DFT results

A surface Hf atom (bonded to 4 F and 4 O; 2.3 Å below the adsorbate-free surface's top heavy atom) beside intact adsorbed BF3 on HfO2(-111) (monoclinic, fluorinated, F coverage 18.3 nm⁻²) (0.76 nm⁻² coverage) was studied in r2SCAN ΔSCF on r2SCAN+rVV10 geometries (remark: its lab check passed, but had no case like this; the surface is metastable, as it has a lower form; a bond of the surface opens; less sure for a transition metal in a compound), where its E_B(Hf 4f7/2) − E_B(substrate Hf 4f7/2) equals 1.33 eV, its initial-state part of BE(Hf 4f7/2) − BE(substrate Hf 4f7/2) equals 1.08 eV and its Hf 4f7/2 core-level shift from the substrate line (final-state part only) equals 0.25 eV.